Simulation summary

compound & symmetry & case & method & distance H···O (to the nearest acceptor that the O-H faces) [Å] & distance O···O (to the nearest acceptor that the O-H faces) [Å] & angle O-H···O (to the nearest acceptor that the O-H faces) [degrees] \\
\hline
alpha-aluminium oxide & R3̄c & La_{Al}–Hᵢ center, charge +1, C1 symmetry, atom: the defect's H, with 1 O as neighbours & r²SCAN & 1.78 & 2.56 & 133 \\